Computed values

formula & space group & method & result \\
\hline
TlMo2O2Cl7 & P-1, #2 & r²SCAN+U+rVV10 & density-of-states mass of conduction electrons 15 m₀; Nc at 300 K 1.5e+21 cm⁻³; splitting between the lowest CB and the next like-spin CB 0.13 eV; hole effective mass 5.6 m₀; valence band DOS mass 7.6 m₀; effective density of states for holes at T = 300 K 5.2e+20 cm⁻³ \\
Ba2InSbO & P21/m & r²SCAN+rVV10 & electron effective mass along the b axis 0.14 m₀; electron effective mass at 23° from [10−1] 0.17 m₀; effective electron mass m*e (∥ [101]) 0.97 m₀ \\